Computed values

We ran GGA-PBEsol on Mg3Ti4N7 in C2/m and found that its intrinsic resistivity at 300 K is 43 uOhm cm.